First-principles data

In3Ga2As2Sb3 (C2)
functional: N12
E_f: -0.1 eV/atom

V3B4 (Immm)
functional: PBEsol
E_f: -0.9 eV/atom
experiment: formation enthalpy -486.6 kJ/mol, or -0.72047 eV/atom (298 K)

Sc3Se (I-4), (100) surface, 11.0 Å film
functional: PBEsol
specific surface energy: 1.2 J m⁻²

PdPt7Te12 (Pm)
functional: r2SCAN
remark: doubtful: it includes the strain energy of another functional's geometry
alloy formation enthalpy from the R-3m parent compounds Pt2Te3 and Pd2Te3: 5.820 meV atom⁻¹